Calculations on the elementary step MoO₂(NH₂)* → MoO(NH)(OH)* on β-Mo₂N(001) with Mo/N termination with rev-vdW-DF2 (remark: this method missed its lab check) yield a forward barrier Ea,fwd, referenced to the adsorbed reactant of 1.54 eV.

Calculations on HBr adsorbed on amorphous SiO₂ (F: 4.1 nm⁻²) (adsorbed without dissociation, 0.69/nm²) with ωB97M-V//r2SCAN+rVV10 (remark: not checked against measurements; one small patch, and a learned potential made the glass; the surface is metastable, as it has a lower form) yield a binding energy to the surface (negative if bound) of -0.30 eV.

With rev-vdW-DF2//r2SCAN+rVV10, we obtain for the reaction MoCl5 → MoCl4* + Cl* at a full inhibitor layer of 1-octanethiol (bound by OctSH → C8H17S* + ½ H2; 5.9 per nm²), less one molecule per cell, on clean molybdenum (110) surface (simulation cell cross-section 1.54 nm²) (remark: not checked against measurements; its electronic state is in doubt; the inhibitors move aside, over an unknown barrier; the reference layer relaxed to a lower form) a ΔEr for forming the adsorbed products from the non-interacting reactants of -3.04 eV.

Experimentally, Rh (fcc, Fm-3m) at ambient pressure has a = 3.8 Å. With RPBE, we obtain for Rh in Fm3̄m, cubic (held under 2 GPa of isotropic tension) a cell length a of 3.864 Å.

Calculations on a rearranged form of bare C54-TiSi2(001), after adsorbing 23.0 H per nm² (1.57 nm^2 surface supercell) with r2SCAN+rVV10 (remark: a rebuilt layer, which a real surface needn't reach) yield a q_Si from Bader analysis before modification, averaged over surface Si that will bond to 3 added H of -0.59 e, a Q_Bader (mean, after modification) of surface Si bonded to 3 added H of 1.49 e, a mean length of the intact back bonds to Si, Ti before the modification (surface Si bonded to 3 H of the added atoms) of 2.578 Å and a mean length of the intact back bonds to Si, Ti after the modification (surface Si bonded to 3 H of the added atoms) of 2.702 Å.

With a collision-limit estimate on PBE0-D3(BJ), we obtain for the gas-phase reaction HfCl2(OiPr)2 → HfCl(OiPr)2 + Cl (remark: not checked against measurements) an upper limit of log10 k∞ (k∞ in s⁻¹) at 200 °C of -39.5, an upper limit of log10 k∞ (k∞ in s⁻¹) at 300 °C of -29.7 and an upper limit of log10 k∞ (k∞ in s⁻¹) at 400 °C of -22.7.

Calculations on the reaction AlH(NiPr₂)⁺(g) → Al(NiPr₂)(g) + H⁺(g) with ωB97M-V//ωB97X-D3(BJ) (remark: not checked against measurements) yield a D(0 K) of 9.36 eV.

Calculations on the etch step (*C)3SiH + HF(g) + HF(g) → (*C)3SiF + HF(g) + H2(g) (HF replacing H, with a second HF as the proton's relay) on H/4H-SiC(0001) at a coverage of one H on every surface Si site (supercell cross-section 0.98 nm²) with RPBE//r2SCAN+rVV10 (remark: not checked against measurements; on the hexagonally stacked one of this polytype's two terraces) yield a coadsorption energy E_coads of both reactant molecules (negative = bound) of -0.16 eV, a relative energy of the separated products (separated reactants = 0) of -1.12 eV, a reaction energy ΔEr (free reactants to adsorbed products, desorption excluded) of -1.20 eV and an energy required to desorb both gaseous products of 0.08 eV.